Q: What does hybrid DFT (HSE06) give for La2Y4Sn3N2 (I-4m2, #119) (remark: doubtful: it includes the strain energy of another functional's geometry)?
A: The energy of mixing from La6Sn3N2 and Y6Sn3N2 in the I4/mmm structure is 50.30 meV/atom.